Task: estimate the HSE06+D3(BJ) result for In₆TeS₃Se₂ (P3m1).
Answer: calculated width of the largest electronic gap close to E_F 0.821 eV and calculated occupied-unoccupied gap 0.821 eV

Task: estimate the r2SCAN+SOC result for a neutral Ag-site vacancy (12-fold site) in Au₈Ag₃Ga₂ intermetallic (Cmmm) (26-atom supercell, elemental reference states) (remark: doubtful: it includes the strain energy of another functional's geometry).
Answer: formation energy E_f 0.57 eV